Computed values

formula  symmetry  system  functional  remark  ΔE_sub [eV]
La5Sn3O  Fmmm  Cl substituting for O, 1 in 4  DFT-r2SCAN  doubtful  3.51
alpha-tellurium dioxide  -  W replacing Te, 1 of 8 replaced  r2SCAN+rVV10  doubtful: it includes the strain energy of another functional's geometry  -0.92
L12 NbRu3  Pm-3m  Pd substituting for Nb, 1 in 8  AM05  doubtful: it includes the strain energy of another functional's geometry  1.66
Ir5 Mo2 Pt1  Amm2  W replacing Mo (site 2 of 2), 1 of 8 replaced  PET-OMAD-S (machine-learned potential)  -  -0.05
Co1 O2 Pt1  R-3m  Zn replacing Co, 1 of 7 replaced  DFT-PBEsol  -  0.17
Ag4CdGe2S7  Cc  Pd substituting for Ag (site 4 of 4), 1 in 8  OFR2  doubtful: it includes the strain energy of another functional's geometry  0.68
ordered AgAlS0.5Te1.5  C2  P replacing S, 1 of 6 replaced  DFT-HSE06  -  2.09
HfZr2Ru3  P4/mmm  Y substituting for Hf, 1 in 4  PET-OMat-S (machine-learned potential)  -  0.97
Al5 Ir4 Pt1  P4/mmm  Si replacing Al (next to 8 Ir), 1 of 20 replaced  DFT-PBEsol  -  0.85
B-type scandium oxide  C2/m  Au replacing Sc (site 2 of 3), 1 of 12 replaced  DFT-PBEsol  -  9.28
S6 Ta1 W2  Cm  P replacing S (site 1 of 6), 1 of 30 replaced  HSE06+D3(BJ)  -  2.07
chalcopyrite-type CuPN2  -  Co replacing P, 1 of 8 replaced  PET-OMat-S (machine-learned potential)  -  2.31
La9AlSn2  P4/mmm  Pb substituting for Sn, 1 in 4  vdW-DF3-opt1  doubtful: it includes the strain energy of another functional's geometry  0.36
orthorhombic perovskite lanthanum gallate  -  C replacing O (site 1 of 2), 1 of 24 replaced  DFT-r2SCAN  -  8.26
Co1 Pd5  R32  Mn replacing Co, 1 of 4 replaced  SevenNet-l3i5 (machine-learned potential)  -  -1.13
BaAg2SnS3Se  P1  Cu substituting for Ag (site 2 of 2), 1 in 8  DFT-r2SCAN  -  0.03